First-principles data

Q: What does PET-OMat-S (machine-learned potential) give for a ZrCrRu2(110) slab in P4/mmm, No. 123 (6.7 Å thin film)?
A: The E_surf is 1.8 J m⁻².